Crystal; Method; Remark; Result
PtSi (011) on a Si (111) substrate; r2SCAN+rVV10; this method failed a lab check: work of separation; separation work 2.69 J m⁻²
CrO2 (110) on a LiTl (110) substrate; r2SCAN+rVV10; -; "separation work 2.72 J m⁻²; shortest distance across the interface 1.83 Å; ΔΦ (CrO2 relative to LiTl) 2.61 eV"
AlGaAs2 (100) [zincblende (110)] on a cubic ZrO2 (110) substrate; r2SCAN+rVV10; -; "separation work 1.19 J m⁻²; shortest distance across the interface 1.72 Å; interface dipole potential step ΔV 2.46 eV"
NbSi2 (0001) on an InSe (0001) [P-6m2] substrate; r2SCAN+rVV10; this method failed a lab check: work of separation; separation work 0.602 J m⁻²
YPO4 (100) on a trigonal La2O3 (0001) substrate, coincidence cell 2; r2SCAN+rVV10; -; "separation work 1.40 J m⁻²; shortest distance across the interface 2.17 Å; interface dipole potential step ΔV 1.09 eV"
BaZrO3 (110) on an AlInP2 (100) [zincblende (110)] substrate, coincidence cell 2; r2SCAN+rVV10; -; "separation work 1.83 J m⁻²; shortest distance across the interface 1.79 Å; interface dipole potential step ΔV -1.37 eV"
P63/mmc Mo2GaC(0001) on C2/m MnPS3(001); r2SCAN+rVV10; this method failed a lab check: work of separation; separation work 2.44 J m⁻²
BeAl2O4 (100)/Mo (110) interface; r2SCAN+rVV10; this method failed a lab check: a work of adhesion's change between two substrates; "ideal work of separation (W_sep) 1.89 J m⁻²; work of adhesion (lesser of the work of separation and twice the metal surface energy) 1.89 J m⁻²; equilibrium wetting angle θeq 116 deg"
P42/mnm MgTa2O6(100) on Pmn21 Ag3PS4(100); r2SCAN+rVV10; -; "separation work 0.449 J m⁻²; shortest distance across the interface 2.38 Å; interface dipole potential step ΔV 0.384 eV"
MnPd (110) on a Ru (0001) substrate; r2SCAN+rVV10; -; "separation work 3.87 J m⁻²; shortest distance across the interface 2.45 Å; ΔΦ (MnPd relative to Ru) -0.857 eV"
Pm-3m CsPbBr3(110) on Pm-3m BaZrO3(110), fit 2; r2SCAN+rVV10; -; "separation work 0.886 J m⁻²; shortest distance across the interface 2.37 Å; interface dipole potential step ΔV 1.76 eV"
P-3m1 Pr2O2Se(01-11) on I4/mmm Sr2TiO4(001); r2SCAN+rVV10; -; "separation work 1.02 J m⁻²; shortest distance across the interface 2.42 Å; interface dipole potential step ΔV 1.59 eV"
NbSe2 (0001) on a Te4O9 (0001) substrate; r2SCAN+rVV10; this method failed a lab check: work of separation; separation work 0.310 J m⁻²
SrHfO3 (001)/Au (001) interface; r2SCAN+rVV10; this method failed a lab check: a work of adhesion's change between two substrates; "ideal work of separation (W_sep) 1.13 J m⁻²; work of adhesion (lesser of the work of separation and twice the metal surface energy) 1.13 J m⁻²; equilibrium wetting angle θeq 101 deg"
Mg (0001) on an IrSi (010) substrate; r2SCAN+rVV10; -; "separation work 3.00 J m⁻²; shortest distance across the interface 2.57 Å; ΔΦ (Mg relative to IrSi) -1.16 eV"
ScAlCO (01-12) on a RuSi (100) substrate; r2SCAN+rVV10; -; "separation work 1.65 J m⁻²; shortest distance across the interface 1.77 Å; interface dipole potential step ΔV -1.16 eV"
Pt2Si (112) on an YB2 (10-11) substrate, coincidence cell 3; r2SCAN+rVV10; -; "separation work 2.92 J m⁻²; shortest distance across the interface 2.23 Å; ΔΦ (Pt2Si relative to YB2) 2.04 eV"
CaO2 (001) on a Si (111) substrate; r2SCAN+rVV10; -; "separation work 4.82 J m⁻²; shortest distance across the interface 1.59 Å; interface dipole potential step ΔV 0.468 eV"
P63/mmc InGaO3(11-20) on P63mc InN(11-20); r2SCAN+rVV10; -; "separation work 2.73 J m⁻²; shortest distance across the interface 1.92 Å; interface dipole potential step ΔV -0.104 eV"
rhombohedral LaAlO3 (10-14) on an AgCl (110) substrate, coincidence cell 2; r2SCAN+rVV10; -; "separation work 1.16 J m⁻²; shortest distance across the interface 2.16 Å; interface dipole potential step ΔV 0.361 eV"
Li2S (110) on a CuGaSe2 (103) substrate, coincidence cell 4; r2SCAN+rVV10; -; "separation work 0.516 J m⁻²; shortest distance across the interface 2.19 Å; interface dipole potential step ΔV -1.17 eV"
Pm-3m PaIr3(111) on Fm-3m Pt(111); r2SCAN+rVV10; -; "separation work 4.54 J m⁻²; shortest distance across the interface 2.82 Å; ΔΦ (PaIr3 relative to Pt) -1.50 eV"
Bi2Al4O9 (010) on a BP (110) substrate; r2SCAN+rVV10; -; "separation work 1.35 J m⁻²; shortest distance across the interface 1.38 Å; interface dipole potential step ΔV -1.26 eV"
cubic CdS (110) on an AlWO4 (20-1) substrate; r2SCAN+rVV10; -; "separation work 0.351 J m⁻²; shortest distance across the interface 2.37 Å; interface dipole potential step ΔV 0.313 eV"